DFT results

Compound	Symmetry	Functional	Bulk modulus B [GPa]
AuCuIn₄	I422, No. 97	MACE-MPA-0 (machine-learned potential)	60